Simulation summary

Calculations on polar o-HfO₂ with 12.5% of the cations replaced by Ce ((001)-oriented film at +2% epitaxial strain, biaxial, one Hf₂₈Ce₄O₆₄ special quasirandom structure, uniform switching in which polar layers become spacers and vice versa) with r²SCAN+rVV10 (remark: not checked against measurements) yield a reaction energy of polarization switching, E_final − E_initial, without dopant rearrangement of 5.1 meV per formula unit and a ½ΔP on switching, c-axis component of 41.9 μC cm⁻².
Calculations on an O atom (bonded to 3 In; 2.53 Å from the defect) at an O vacancy (charge +2; the missing O was bonded to 2 In and 2 Zn; nearest metals Zn at 2.1 Å, Zn at 2.2 Å, In at 2.3 Å, In at 2.8 Å and In at 3.3 Å) in amorphous indium zinc oxide with an atomic In:Zn ratio of 1:1 with HSE06 on r²SCAN geometries (remark: such values missed their lab check; a learned potential made the glass) yield a ¹⁷O quadrupolar coupling constant C_Q of 4.33 MHz.
With rev-vdW-DF2, we obtain for inward migration of oxygen at the stepped (211) surface of iridium (adsorbed oxygen at 15.1 atoms per nm² (11 per cell), only the most loosely bound atom leaving the adlayer, from its most favorable surface site to its most favorable site at most 2.15 Å below the surface) (remark: not checked against measurements) an energy barrier for the entire pathway, neglecting zero-point vibrational energy of 2.37 eV, a ZPE correction to the activation energy of -0.02 eV and a kinetic prefactor (300 °C) of 5.9e+12 s⁻¹.
Calculations on the reaction WF5* → WF4* + F* (further dissociation; following WF6 → WF5* + F*; the grafted W is bonded to one O of the surface) on clean wurtzite ZnO(101̄0) surface (surface cell area 1.34 nm²) with r²SCAN+rVV10 yield a ZPVE correction to the energy barrier, referenced to an intermediate of -0.03 eV.
Calculations on a C atom (in C2H5Ga; bonded to 3 H and C) of reacted GaEt3 (split into C2H5Ga (on Ta), C2H5 (on Ta), C2H4 (on Ta) and H (on Ta)) on bare Ta(110) (coverage 0.81 per nm²) with r²SCAN on r²SCAN+rVV10 geometries (remark: other products may be lower; the hole is probably overscreened in this small cell; a charge-transfer final state, so the main line may lie higher) yield a Q_Bader of C (final state, incl. core-hole charge) of -1.11 e and an increase in the adsorbate's Bader electron population with the core hole (an overestimate of the charge transfer) of 0.74.
With ωB97X-D3(BJ), we obtain for the transition state (TS) of IrCl(CO)₂ + N₂O → IrOCl(CO)₂ + N₂, a gas-phase oxygen transfer (singlet reaction channel) a r(N–O) for the bond being broken of 1.66 Å, a Mayer bond order (MBO) of the N–O bond being broken of 0.48, a length of the developing iridium–oxygen bond of 1.91 Å and a MBO(Ir···O) for the bond being formed of 0.92.
Calculations on a C atom (in CH3Ga; bonded to 3 H and Ga) of the adsorbed product of the step O-H* + O-GaMe2* → (O)2GaMe* + CH4 (earlier: GaMe3 binds at O-H and loses Me as CH4) on OH-terminated β-Ga₂O₃(010) with 5.8 terminal and 5.8 bridging hydroxyls per nm² (adsorbate coverage of 0.73 per nm²) with r²SCAN on r²SCAN+rVV10 geometries (remark: the product may have lower forms) yield a ground-state q_Bader(C) of -0.43 e, a Q_Bader of C (final state, incl. core-hole charge) of -1.20 e and an increase in the adsorbate's Bader electron population with the core hole (an overestimate of the charge transfer) of 0.21.
Calculations on Ge(Cd) in CdTe (total magnetic moment 1 μB for q = +1 and 0 μB for q = 0) with HISS (remark: such barriers missed their lab check, and real ones can be far lower) yield a Marcus electron-capture barrier, q = +1 of 0.34 eV, a height of the crossing point above the initial-state minimum in the configuration coordinate diagram, hole capture at q = 0 of 0.34 eV and a Marcus barrier for hole capture in charge state 0 of 0.22 eV.
With G0W0@r²SCAN + r²SCAN relaxation energies, we obtain for Mo(Zr) in tetragonal ZrSiO₄ (I4₁/amd, tetragonal) (remark: less sure for a partly filled d or f shell; the host's gap may be too narrow; not converged with the cell's size; not checked against measurements) a transition level ε(2+/+) measured from the VBM of 2.01 eV.
With DFT (r2SCAN), we obtain for an In atom (bonded to 5 O; 3.66 Å from the defect) at an O vacancy (charge +2; the missing O was bonded to 3 In; nearest metals In at 2.0 Å, In at 2.5 Å, In at 3.4 Å, In at 3.5 Å and In at 3.7 Å) in amorphous indium zinc oxide with an atomic In:Zn ratio of 2:1 (remark: such values missed their lab check, which had only other elements; a learned potential made the glass) a ¹¹⁵In quadrupolar coupling constant C_Q of -221 MHz and a quadrupolar asymmetry parameter η_Q of 0.42.
With hybrid DFT (HSE06), we obtain for interstitial H near the interface of SiO2 on Si(111) (2.0 Å into the amorphous SiO2 from interface 1, bonded to 1 O at charge +1, bonded to 1 Si at charge -1) (remark: one site in one model; its rebonding leaves an atom further out short of a bond; the defect moves or rebonds away from this site; this method missed its lab check) an isotropic 29Si hyperfine splitting constant of the atom bearing the most spin density, in the 0 charge state of -290.7 MHz.
With RPBE at r²SCAN's lattice, we obtain for the S(C)–Cᵢ center in cubic C (Fd3̄m, cubic) (charge +2, C1 symmetry, local vibrational mode: the 2nd highest of 3 found about its light atoms, mostly of atoms other than the defect's C) a harmonic frequency ω of 1533 1/cm.
Calculations on an O atom (bonded to 3 Ga; 3.73 Å from the defect) at interstitial H (charge -1; as a hydroxyl; nearest metals Ga at 2.5 Å, Ga at 2.6 Å, In at 2.6 Å, Ga at 2.8 Å and In at 2.8 Å) in amorphous indium gallium oxide with an atomic In:Ga ratio of 1:2 with DFT (r2SCAN) (remark: not checked against measurements; a learned potential made the glass; metals trap two of the electrons, and in HSE06 such forms are almost never as stable as charge +1; includes a lasting rearrangement of the glass; without the cell's charged background, about 0.2 eV higher per unit of positive charge; with the core hole its sign may differ) yield an initial-state chemical shift of the O 1s binding energy from its mean in the defect-free film of -0.03 eV and a defect-induced initial-state shift in the O 1s binding energy of the same atom of 0.07 eV.
Calculations on a shorted capacitor of polar (Pca21) Hf0.5Zr0.5O2 (001) on Ti-ended TiN(111) and under Au(111) (8 cation planes thick, ordered alloy, rock-salt TiN and fcc Au strained to fit the film, abrupt single-domain model, polarization counted from cubic fluorite, polarized away from the top interface) with RPBE on r²SCAN+rVV10 geometries (remark: not checked against measurements; the film became distorted at an interface) yield an electric field across the film thickness (negative when opposing the polarisation) of -10.5 MV/cm.
With DFT (r2SCAN), we obtain for Sb on Si's site next to a vacancy of Si in zinc-blende SiGe (F-43m) (an ordered alloy, net spin 0 μB at charge +1 and 1 μB at charge 0) (remark: the same atoms are lower as another defect; the spin is unsure; such values missed their lab check) a structural relaxation energy of the q = +1 state from the atomic positions of the q = 0 state of 0.05 eV, a Huang–Rhys factor in charge state +1, starting from the geometry of charge state 0 of 4.7, an effective mode energy in charge state +1, one-dimensional +1/0 configuration coordinate of 12 meV, a structural relaxation energy of the q = 0 state from the atomic positions of the q = +1 state of 0.03 eV, a Huang–Rhys factor in charge state 0, starting from the geometry of charge state +1 of 2.4 and an effective mode energy in charge state 0, one-dimensional +1/0 configuration coordinate of 13 meV.
Calculations on the reaction O-H* + O-POCl2* → (O)2POCl* + HCl (later ligand exchange; following O-H* + POCl3 → O-POCl2* + HCl; the grafted P is bonded to one O of the surface) on amorphous SiO₂ with 4.1 OH groups per square nanometer (surface cell area 1.45 nm²) with transition-state theory on r²SCAN+rVV10 (remark: this method missed its lab check on barriers; one patch of a glass that a learned potential made) yield a log k (base 10, s⁻¹), 100 °C of -13.2, a log k (base 10, s⁻¹), 200 °C of -8.0, a log k (base 10, s⁻¹), 300 °C of -4.6 and a log k (base 10, s⁻¹), 400 °C of -2.2.
Calculations on the reaction H2O(g) → OH* + H* (dissociative adsorption) at two atoms of one trimer (bare As and bare As) on InAs (111)B (clean, 2x2 reconstruction) (surface cell area 1.92 nm²) with HSE06-D3(BJ)//r²SCAN+rVV10 (remark: r2SCAN+rVV10 missed its lab check on barriers) yield a forward reaction barrier from the adsorbed state of 1.53 eV, an E_TS − E(separated reactants) of 1.24 eV, a backward reaction barrier of 0.77 eV and an overall energy barrier (largest rise from any state to a later one) of 1.53 eV.
Calculations on a Cl atom (bonded to Si of the surface; one of 2 alike) of reacted TaCl5 (split into Cl3Ta (on Ni and Si) and 2 × Cl (on Si)) on clean (010) face of orthorhombic NiSi (Pnma, shortest axis b) (adsorbate coverage of 0.89 per nm²) with r²SCAN ΔSCF on r²SCAN+rVV10 geometries (remark: not checked against measurements; the thin slab distorts; the surface is metastable, as it has a lower form; other products may be lower) yield a ΔE_B(Cl 2p3/2) + Φ(adsorbate-free surface), relative to the average over 5 Cl bonded to Ta in gaseous TaCl₅ of -2.63 eV, an initial-state part of the Cl 2p3/2 shift (relative to Cl bonded to Ta in gaseous TaCl5, a mean over 5 such atoms, after adding the adsorbate-free surface's work function) of -0.64 eV and a final-state (screening) part of the Cl 2p3/2 shift (relative to Cl bonded to Ta in gaseous TaCl5, a mean over 5 such atoms, after adding the adsorbate-free surface's work function) of -1.99 eV.
With r²SCAN with semicore states, we obtain for an O atom (bonded to 2 Ga and 1 Zn at 1.81 to 1.98 Å) in amorphous Ga-Zn oxide (Ga:Zn = 2:1) (defect-free, quenched sample 4) (remark: such values missed their lab check; a learned potential made the glass) a ¹⁷O quadrupolar coupling constant C_Q of 5.13 MHz.
With PBEsol ΔSCF on r²SCAN+rVV10 geometries, we obtain for an N atom (in C12H29N3Ta; bonded to 2 C and Ta; one of 2 alike) of reacted Ta(NtBu)(NEt2)3 (split into C12H29N3Ta (on Si) and C4H10N (on Si)) on bare Si(100) p(2×2) surface with tilted dimers (adsorbate coverage of 0.42 per nm²) (remark: its lab check passed, but had no case like this; other products may be lower) a N 1s binding energy (referenced to the vacuum level of the adsorbate-free surface, calibrated to one measured line) of 403.72 eV.
With hybrid DFT (HSE06), we obtain for the Ta(Zr)–Hᵢ center in monoclinic ZrO₂ (charge -1, spin 1/2, about C1 symmetry, nucleus: Zr with 7 O at 2.07 to 2.26 Å, 3.53 Å from the atom with the most spin) (remark: hardly checked against measurements for such a metal; the isotropic part is numerically unsure by about 3 MHz; the isotropic part lacks core polarization) a ⁹¹Zr hyperfine interaction tensor eigenvalue closest to zero of -4.92 MHz, an A(⁹¹Zr) principal value (middle in magnitude) of -5.22 MHz and a ⁹¹Zr hyperfine interaction tensor eigenvalue of greatest magnitude of -6.01 MHz.
With LAK on r²SCAN geometries, we obtain for an O atom (bonded to 4 In at 2.06 to 2.32 Å) in amorphous indium zinc oxide with an atomic In:Zn ratio of 5:1 (pristine structure from quench run 4) (remark: such values missed their lab check; a learned potential made the glass) a ¹⁷O quadrupolar coupling constant C_Q of -1.80 MHz.
Calculations on Ti diffusing by the vacancy mechanism in trigonal Al₃Ni₂ (P3̄m1, trigonal) (substitutional on the Ni site, paired with a Ni vacancy, chemical potentials limited by the elemental phases or spontaneous vacancy formation, competing compounds neglected) with RPBE on r²SCAN geometries (remark: the same calculation in r2SCAN missed its lab check; an upper bound; diffusion in real samples may be far faster) yield an activation energy of diffusion with equilibrium vacancies, Ni-rich of 2.91 eV and an activation energy of diffusion with equilibrium vacancies, Al-rich of 1.42 eV.
With hybrid DFT (HSE06), we obtain for the S(N)–V(Al) center in AlN (charge 0, spin 1, about Cs symmetry, nucleus: S with 3 Al at 2.25 Å, part of the defect, 2.98 Å from the atom with the most spin) a ³³S quadrupolar coupling constant C_Q of 2.79 MHz, an electric field gradient asymmetry parameter of 0.61, an atomic spin population (Voronoi partitioning) of 0.086 electrons, a s contribution to the site's PAW-sphere spin magnetisation of 0.011 electrons, a l = 1 component of the spin population in the atom's PAW sphere of 0.054 electrons and a N_d↑ − N_d↓ in the atom's PAW sphere of 0.003 electrons.